| Crystal | System | Functional | Computed thin-slab band gap including surface states before the reaction [eV] | Computed E<sub>gap</sub> (thin slab, incl. surface states, TS) [eV] | Computed gap between the highest occupied and lowest unoccupied levels of the reacted thin slab (surface states included, any gaseous product removed) [eV] |
|---|---|---|---|---|---|
| α-cristobalite SiO<sub>2</sub>(101) at a hydroxyl coverage of 4.9 nm⁻² (one OH per silanol Si) | reaction O-ZrCl3* + H → O-ZrCl2* + HCl (ligand's removal by a hydrogen atom; following O-H* + ZrCl4 → O-ZrCl3* + HCl; the grafted Zr is bonded to one O and one OH of the surface), calculated in a cell of 1.63 square nanometers | r²SCAN+rVV10 | 4.81 | 1.77 | 1.53 |